Calculated properties

At the GGA-PBEsol level, Hg4Mg2S2Te3Se (P1) shows a Hill shear modulus of 13.83 GPa, a Hill Young's modulus EH of 37.66 GPa, a largest normal-mode wavenumber at the simulation cell's Brillouin-zone center of 339.9 cm⁻¹, an alloy formation enthalpy from the Cm parent compounds MgHg2STe2 and MgHg2SSe2 of -3.322 meV/atom, a Poisson's ratio (Hill) of 0.362 and a longitudinal sound velocity vl (polycrystalline) of 3.143 km/s.
At the r2SCAN meta-GGA level, a neutral Au vacancy in NbAuAl (P63/mmc) (36-atom cell, from the pure elements) shows an E_form of 2.32 eV.
At the r2SCAN meta-GGA level, Sc8Te11Se (C2) shows an average volume per atom of 29.9 Å3/atom.
At the HSE06 hybrid DFT level, the (100) surface of Ti3Zn2Ga (Cmmm) (5.9 Å film) (remark: doubtful: it includes the strain energy of another functional's geometry) shows a surface energy σ of 1.87 J/m^2.
At the r2SCAN meta-GGA level, the (100) surface of ScHf2Si2 (P4/mbm) (7.0 Å film) shows a work function of 3.66 eV.
At the HSE06 hybrid DFT level, corundum-type divanadium trioxide (11-20) (R-3c) (7.2 Å film) (remark: doubtful: the result may owe much to the strain of another method's geometry) shows a CBM depth below vacuum of 4.13 eV.
At the SevenNet-l3i5 (machine-learned potential) level, AuKTe (P6_3/mmc) shows a ΔHf of -0.70 eV atom⁻¹.
At the SG4 level, Ni incorporated on the Pd sublattice in AlPdPt6 (P4/mmm) (1 in 4) shows a DOS within ~0.4 eV of EF of 0.984 states/eV per atom.